| crystal | case | theory | remark | reaction energy per molecule relative to the uncoated surface and gas-phase molecules (negative = favorable) [eV] | work function of the bare surface [eV] |
|---|---|---|---|---|---|
| clean (100) facet of TiN | ordered monolayer of the amine C8H19N (R-NH2 → RNH2*, R = octyl), 2-molecule cell, 4.48 molecules/nm² | BEEF-vdW on rev-vdW-DF2 geometries | not checked against measurements | -1.02 | 3.14 |